{"compound": "rhombohedral BaPb2As2", "space_group": "R-3m", "method": "rev-vdW-DF2", "calculated monolayer E_g,dir − E_g [eV]": 0.00, "isolated-layer ionization energy IE (work function if metallic) [eV]": 3.94, "vacuum-level shift from one side of a freestanding layer to the other [eV]": 0.00, "calculated band gap shift of the free-standing single layer relative to the bulk [eV]": 0.54, "isolated-layer net areal moment density m/A [μB per nm²]": 0}